Calculated properties

DFT-r2SCAN gives the (001) facet of tetragonal Nb-Mo compound NbMo2 [I4/mmm, no. 139] (14.3 Å film) a mean distance to the nearest neighbour of 2.700 Å, a distance between the film's outermost nuclei of 12.47 Å and a shortest distance between two atoms of 2.657 Å.
DFT-PBEsol gives a (100) film of Ta2WTiC4 (about 9 Å thick, with Hf for the outermost Ti) a mean distance to the nearest neighbour of 2.103 Å, a height between the outermost atoms of 6.756 Å and a distance from a replaced site to the nearest atom of the rest of the film of 2.179 Å.
DFT-r2SCAN predicts that the (10-10) surface of Y3Rh2PdIn3 [P-62m] (6.5 Å film) has a mean distance to the nearest neighbour of 2.767 Å, a distance between the film's outermost nuclei of 4.992 Å and a shortest distance between two atoms of 2.707 Å.
DFT-r2SCAN gives the (100) surface of SrCuGa2Al [I-4m2] (6.3 Å film) a mean distance to the nearest neighbour of 2.645 Å, a distance between the film's outermost nuclei of 4.703 Å and a shortest distance between two atoms of 2.439 Å.
DFT-PBEsol predicts that a (010) film of AuAg4Sn (about 9 Å thick (on the ordered crystal's own axes), with Sb for the outermost Sn) has a mean distance to the nearest neighbour of 2.784 Å, a height between the outermost atoms of 7.815 Å and a distance from a replaced site to the nearest atom of the rest of the film of 2.852 Å.
DFT-r2SCAN gives the (001) facet of tetragonal V-W compound V4W3 [I4/mmm, no. 139] (10.6 Å film) a mean distance to the nearest neighbour of 2.565 Å, a distance between the film's outermost nuclei of 8.588 Å and a shortest distance between two atoms of 2.515 Å.
DFT-r2SCAN predicts that the (001) facet of orthorhombic Ti-Rh compound Ti2Rh [Cmcm, no. 63] (8.7 Å film) has a mean distance to the nearest neighbour of 2.590 Å, a distance between the film's outermost nuclei of 6.766 Å and a shortest distance between two atoms of 2.508 Å.
DFT-r2SCAN gives the (100) facet of tetragonal ytterbium silver silicide YbAg2Si2 [I4/mmm, no. 139] (4.1 Å film) a mean distance to the nearest neighbour of 2.527 Å, a distance between the film's outermost nuclei of 2.086 Å and a shortest distance between two atoms of 2.314 Å.
DFT-r2SCAN predicts that the (010) facet of orthorhombic La-Al-Sn compound La3Al2Sn2 [Immm, no. 71] (11.4 Å film) has a mean distance to the nearest neighbour of 2.925 Å, a distance between the film's outermost nuclei of 9.318 Å and a shortest distance between two atoms of 2.522 Å.
DFT-PBEsol gives the (010) facet of monoclinic cobalt iron selenide CoFe2Se4 [C2/m, no. 12] (5.2 Å film) a mean distance to the nearest neighbour of 2.290 Å, a distance between the film's outermost nuclei of 4.029 Å and a shortest distance between two atoms of 2.246 Å.
DFT-PBEsol predicts that the (100) facet of orthorhombic NaAgN2O4 [Fdd2, no. 43] (5.8 Å film) has a mean distance to the nearest neighbour of 1.497 Å.
DFT-r2SCAN gives the (10-10) surface of ScIrGa [P-62m] (18.2 Å film) a mean distance to the nearest neighbour of 2.620 Å, a distance between the film's outermost nuclei of 16.48 Å and a shortest distance between two atoms of 2.529 Å.